1. ScHfZr6 [Amm2], neutral Sc interstitial, 32-atom cell: r2SCAN+SOC DOS within ~0.4 eV of EF 0.972 states/eV per atom
2. Pd2Au3In [Fddd, No. 70]: MGGAC DOS within ~0.4 eV of EF 0.304 states/eV per atom
3. MgTaRuCo [F-43m, No. 216], Ir dopant on a Co site, substitution level 1/8: r²SCAN DOS within ~0.4 eV of EF 0.228 states/eV per atom
4. TaRuCoZn [F-43m, No. 216]: PBEsol DOS within ~0.4 eV of EF 0.279 states/eV per atom
5. Pt9Pd2Sb [P4/mmm, No. 123]: r²SCAN DOS within ~0.4 eV of EF 1.154 states/eV per atom
6. Nb6CN5 [P-6m2, No. 187], Sn dopant on a Nb site (site 1 of 3), substitution level 1/24: r²SCAN DOS within ~0.4 eV of EF 0.308 states/eV per atom
7. La4Ge2As [I-42d, No. 122], Bi dopant on an As site, substitution level 1/4: r²SCAN DOS within ~0.4 eV of EF 0.711 states/eV per atom
8. La2Pd3AgP4 [P-4m2, No. 115], As dopant on a P site (site 3 of 3), 25% As-doped: LAK DOS within ~0.4 eV of EF 0.327 states/eV per atom
9. Au4Ag4Sn [I4/mmm, No. 139], neutral Au-site vacancy, periodic cell with 27 atoms: MS-B86bl DOS within ~0.4 eV of EF 0.286 states/eV per atom
10. Sc8Fe3RuPd4 [I4/mmm, No. 139]: PBEsol (remark: doubtful) DOS within ~0.4 eV of EF 0.467 states/eV per atom
11. TiNbGaAl [Pmmm], Sn substituting for Al, 1 in 8: HSE06 DOS within ~0.4 eV of EF 0.411 states/eV per atom
12. La2InSi2 [P4/mbm, No. 127], neutral Si-site vacancy, periodic cell with 30 atoms: HSE06 DOS within ~0.4 eV of EF 0.373 states/eV per atom
13. quadruple perovskite Fe4Cu3CdO12: r²SCAN DOS within ~0.4 eV of EF 0.235 states/eV per atom, spin polarization ratio near the Fermi energy 12.98 %, maximum local spin moment 3.249 μB
14. PtPdAl [Pnma, No. 62], Si dopant on an Al site, substitution level 1/8: r²SCAN DOS within ~0.4 eV of EF 0.316 states/eV per atom
15. VSiTe [P4/nmm]: r2SCAN+SOC DOS within ~0.4 eV of EF 0.558 states/eV per atom
16. Sn3Ge8Si3 [P1, No. 1]: HSE06 DOS within ~0.4 eV of EF 0.027 states/eV per atom